First-principles data

Task: estimate the r2SCAN+rVV10 and r2SCAN result for CaAu2F12 [P-4m2, tetragonal].
Answer: mean electronic permittivity 2.55

Q: What does r2SCAN+rVV10 and r2SCAN give for BaAgPS4 [I-4, tetragonal]?
A: The mean electronic permittivity is 4.60.

Task: estimate the r2SCAN result for 3R-MoS2.
Answer: mean electronic permittivity 11.90, mean static permittivity 11.9, mean polar phonon 50 meV and mean phonon 37 meV
In the lab, MoS2 (2H, P63/mmc) shows an electronic permittivity of 15.2 (in the basal plane, 298 K, Lorentz oscillator reflectance fit) and a static permittivity of 6.28 (along c, infrared reflectivity).

Task: estimate the r2SCAN result for tetragonal SrTiO3 [I4/mcm].
Answer: mean electronic permittivity 5.65
Measurements on SrTiO3 (Pm-3m) find an electronic permittivity of 6.2 (square of refractive index).

Task: estimate the r2SCAN result for marcasite-type RuSb2 [Pnnm, orthorhombic].
Answer: mean electronic permittivity 21.59

Q: What does r2SCAN give for Ag7Zr6F31 [R-3]?
A: The mean electronic permittivity is 2.93.

Q: What does r2SCAN give for Sr(SCN)2 [C2/c, monoclinic]?
A: The mean electronic permittivity is 3.20, the mean static permittivity is 6.4, the mean polar phonon is 26 meV and the mean phonon is 56 meV.

Task: estimate the r2SCAN result for SrNb6O16 [Amm2, orthorhombic].
Answer: mean electronic permittivity 5.73

Task: estimate the r2SCAN+rVV10 and r2SCAN result for TiS2 [R-3m].
Answer: mean electronic permittivity 14.28
In experiments on TiS2 (P-3m1), the electronic permittivity is 13.7 (in the basal plane, infrared reflectivity).

Task: estimate the r2SCAN result for Ba3TiO5 [I4/mcm].
Answer: mean electronic permittivity 3.90

Q: What does r2SCAN give for Ba3Ti3O6(BO3)2 [P-62m, hexagonal]?
A: The mean electronic permittivity is 4.59.

Q: What does r2SCAN+rVV10 and r2SCAN give for Pb4SeBr6 [Imm2, orthorhombic]?
A: The mean electronic permittivity is 6.16.